DFT results

Formula, Space group, Method, Transverse speed of sound in a polycrystal [km/s], Elastic Debye temperature [K]
monoclinic Zn3HgSe2STe, "Pm, monoclinic", PET-OMat-S (machine-learned potential), 1.943, 218.7
orthorhombic InGa4N5 (indium gallium nitride), "Imm2, orthorhombic", GGA-PBEsol, 3.801, 549.0
BaAsO3, Fm-3m, GGA-PBEsol, 3.479, 491.5
orthorhombic In2Ga3P3Te2Se, "Pmm2, orthorhombic", MACE-MPA-0 (machine-learned potential), 2.020, 225.6
orthorhombic intermetallic CoCuPt8, "Cmmm, orthorhombic", MACE-MPA-0 (machine-learned potential), 1.908, 260.1
orthorhombic intermetallic Au2Cd, "Immm, orthorhombic", GGA-PBEsol, 1.237, 160.1
monoclinic KRb3Tl2I6 (potassium rubidium thallium iodide), "C2, monoclinic", PET-MAD-S 1.6 (machine-learned potential), 1.176, 108.0
monoclinic Cd2HgZnS3Se, "Pm, monoclinic", Stillinger-Weber (force field), 2.416, 276.8
orthorhombic intermetallic Sc6Li2CdGa3, "Immm, orthorhombic", PET-OMAD-S (machine-learned potential), 2.910, 361.4
BaSrHf2O6, R3, GGA-PBEsol, 2.558, 344.5
orthorhombic SnGeSi2O8, "Cmm2, orthorhombic", GGA-PBEsol, 5.110, 804.2
monoclinic Mg3Zn3S2TeSe3, "Cm, monoclinic", PET-MAD-S 1.6 (machine-learned potential), 2.389, 274.9
rhombohedral intermetallic MnCo2Zn4, "R-3m, rhombohedral", GGA-PBEsol, 2.425, 352.7
orthorhombic intermetallic BaMgZn2, "Amm2, orthorhombic", HSE, 1.724, 188.1
triclinic BiAsTa2O8, "P-1, triclinic", GGA-PBEsol, 2.512, 350.3
monoclinic W2S3O3, "C2/m, monoclinic", GGA-PBEsol, 2.438, 293.5
monoclinic Li3H3ICl2Br3, "Cm, monoclinic", PET-OMat-S (machine-learned potential), 1.362, 154.0
monoclinic Li2LaLuTe4 (lithium lanthanum lutetium telluride), "P2/m, monoclinic", GGA-PBEsol, 1.798, 195.0
monoclinic Y4Zr3TaAs4 (yttrium zirconium tantalum arsenide), "C2/m, monoclinic", PET-OMat-S (machine-learned potential), 2.677, 317.5
orthorhombic GaAl2N3 (gallium aluminum nitride), "Cmc2_1, orthorhombic", r²SCAN, 5.434, 814.0
Cu4Ge2SeSTe4, Cm, PET-OMAD-S (machine-learned potential), 1.852, 215.0
triclinic CuAgHgGeS3Te, "P1, triclinic", PET-OMat-S (machine-learned potential), 1.820, 210.4
tetragonal BeZn2CdSe4 (beryllium zinc cadmium selenide), "P-42m, tetragonal", PET-OMAD-S+D3(BJ) (machine-learned potential), 2.230, 267.4
tetragonal Mg3BN3, "P4/mmm, tetragonal", LDA, 4.285, 656.3
monoclinic InAl2NP2, "Cm, monoclinic", GGA-PBEsol, 3.586, 455.5
Na4Cu2PSb, Amm2, GGA-PBEsol, 2.204, 262.1
tetragonal intermetallic Gd3RhZn2, "P4/mmm, tetragonal", r²SCAN, 1.792, 213.1
Sr2Pb3GeSb3As, Cm, MACE-MPA-0 (machine-learned potential), 1.498, 154.9
monoclinic HgZn3SeTe2S, "Pm, monoclinic", Stillinger-Weber (force field), 2.113, 238.6
monoclinic intermetallic Mo3Cu, "P2/m, monoclinic", GGA-PBEsol, 2.783, 382.2
monoclinic AgAuTe2 (silver gold telluride), "C2/m, monoclinic", GGA-PBEsol, 1.193, 136.0
rhombohedral Nb2WB6 (niobium tungsten boride), "R-3m, rhombohedral", HISS, 4.821, 767.6